DFT results

Y$_4$PTeS$_2$ (P2/m) by r²SCAN → interband part of Im ε(ω) at a photon energy of 0.5 eV 48, interband part of Im ε(ω) at a photon energy of 0.75 eV 16, interband part of Im ε(ω) at a photon energy of 1 eV 8.6, interband part of Im ε(ω) at a photon energy of 1.25 eV 9.2, interband part of Im ε(ω) at a photon energy of 1.5 eV 12, interband part of Im ε(ω) at a photon energy of 2 eV 5.1